Computed values

At the DFT-r2SCAN level, ordered ScTa<sub>0.5</sub>Nb<sub>0.5</sub>Ge in P-4m2 shows a volume of 18.9 Å³/atom.
According to DFT-r2SCAN, ordered CuGa<sub>0.5</sub>Al<sub>0.5</sub>S<sub>1.5</sub>Se<sub>0.5</sub> in P1 has a volume of 19.2 Å³/atom.
At the DFT-r2SCAN level, ordered Sr<sub>1.75</sub>Ca<sub>0.25</sub>P in R3m shows a volume of 41.9 Å³/atom.
According to DFT-HSE06, Ga<sub>2</sub>SrBa<sub>2</sub>AsP<sub>3</sub> in Cm has a volume of 26.8 Å³/atom.
According to MS-B86bl, Si<sub>3</sub>C in Pmn2<sub>1</sub> (-0.5% biaxial strain in the (100) plane) has a volume of 14.8 Å³/atom.
According to DFT (LDA), ScLuAs<sub>2</sub>O<sub>8</sub> in I-4m2 has a volume of 11.8 Å³/atom.
At the Stillinger-Weber (force field) level, ordered Cd<sub>0.375</sub>Hg<sub>0.25</sub>Zn<sub>0.375</sub>S in P3m1 (at 1.5 GPa) shows a volume of 22.4 Å³/atom.
At the DFT-r2SCAN level, ordered Mg<sub>0.5</sub>Cd<sub>0.25</sub>Zn<sub>0.25</sub>O in R3m shows a volume of 10.3 Å³/atom.